DFT results

| Compound | Space group | Case | Functional | Remark | Result |
|---|---|---|---|---|---|
| stannite Cu2MnSnS4 | I-42m | - | r²SCAN | without LO-TO splitting | highest Γ-point phonon frequency 341 cm^-1 |
| RbEuO2 | R-3m | at 300 K | r²SCAN | - | v_median of heat carriers along the axis of largest κ 1.8 km/s; median τ of heat-carrying phonons along the κ_max direction 7.6 ps |
| BaIr2O6 | #146 | - | r²SCAN | - | mean phonon frequency ⟨ω⟩ for Ba atoms 91 cm^-1; mean phonon frequency ⟨ω⟩ for Ir atoms 195 cm^-1; mean phonon frequency ⟨ω⟩ for O atoms 449 cm^-1 |
| Sr3Mg2Cu2As4 | #164 | at 300 K | r²SCAN | - | phonon thermal conductivity in the a direction inside one 100 nm grain 3.3 W/m·K; phonon thermal conductivity in the b direction inside one 100 nm grain 3.3 W/m·K; lattice thermal conductivity along the c axis within a single 100 nm grain 2.1 W/m·K |